DFT results

Al3FeRu4 [P4/mmm, No. 123], Co-on-Fe substitution (Co_Fe), substitution level 1/4; optB88-vdW (remark: doubtful: it includes the strain energy of another functional's geometry); substitution energy 0.61 eV